Calculated properties

crystal	symmetry	method	remark	K/μ	speed of sound (longitudinal) [km/s]	transverse acoustic velocity [km/s]	mean acoustic wave velocity [km/s]	θ_D [K]	κ_ph,min [W m-1 K-1]
Y₄PTeSe₂	P2/m	r²SCAN+rVV10	metallic, and in good metals electrons carry most of the heat	1.68	5.04	2.90	3.22	329	0.71
YZr₂NiCu₂Al₃	Amm2	DFT (r2SCAN)	metallic, and in good metals electrons carry most of the heat	1.96	5.85	3.23	3.60	416	1.0
Sc₄SnBiTe₂	P2/m	r²SCAN+rVV10	metallic, and in good metals electrons carry most of the heat	1.67	4.40	2.54	2.81	284	0.60
Sr2Y3Sn4	P21/c	DFT (r2SCAN)	metallic, and in good metals electrons carry most of the heat	1.49	4.25	2.53	2.80	265	0.53